Task: estimate the r2SCAN+rVV10 result for polar orthorhombic (Pca21) Hf0.5Zr0.5O2 with Ba on 6.25% of the cation sites and compensating vacancies on 3.12% of the O sites ((001) film at -2% biaxial strain, one quasi-random Hf15Zr15Ba2O62 cell).
Answer: mean net Bader charge of Ba 1.52 e, mean net Bader charge of Hf 2.71 e, mean net Bader charge of Zr 2.67 e and mean net Bader charge of O -1.35 e

Q: What does r2SCAN+rVV10 give for tetragonal (P42/nmc) Hf0.5Zr0.5O2 with Ba on 3.12% of the cation sites and compensating vacancies on 1.56% of the O sites (clamped to the polar phase's (001) plane at -3% biaxial strain, in its own lowest orientation, one quasi-random Zr16Hf15BaO63 cell) (remark: the tetragonal cell is distorted, and is tetragonal only on average)?
A: The mean net Bader charge of Ba is 1.53 e, the mean net Bader charge of Hf is 2.72 e, the mean net Bader charge of Zr is 2.69 e and the mean net Bader charge of O is -1.35 e.

Q: What does r2SCAN+rVV10 give for tetragonal (P42/nmc) HfO2 with Ba on 3.12% of the cation sites and compensating vacancies on 1.56% of the O sites (clamped to the polar phase's (111) plane at 0% biaxial strain, in its own lowest orientation, one quasi-random Hf31BaO63 cell) (remark: the tetragonal cell is distorted, and is tetragonal only on average)?
A: The mean net Bader charge of Ba is 1.54 e, the mean net Bader charge of Hf is 2.73 e and the mean net Bader charge of O is -1.37 e.

Q: What does r2SCAN+rVV10 give for tetragonal (P42/nmc) Hf0.5Zr0.5O2 with Ba on 9.38% of the cation sites and compensating vacancies on 4.69% of the O sites (stress-free, one quasi-random Zr15Hf14Ba3O61 cell) (remark: the tetragonal cell is distorted, and is tetragonal only on average)?
A: The mean net Bader charge of Ba is 1.54 e, the mean net Bader charge of Hf is 2.72 e, the mean net Bader charge of Zr is 2.69 e and the mean net Bader charge of O is -1.36 e.

Task: estimate the r2SCAN+rVV10 result for polar orthorhombic ZrO₂ (space group 29) with cation-site Ba at 3.12% and compensating O vacancies on 1.56% of the O sublattice (coherent with the (001) plane of the polar phase at -1% biaxial strain, in its own most stable orientation, one SQS supercell (Zr₃₁BaO₆₃)).
Answer: mean net Bader charge of Ba 1.53 e, mean net Bader charge of Zr 2.68 e and mean net Bader charge of O -1.34 e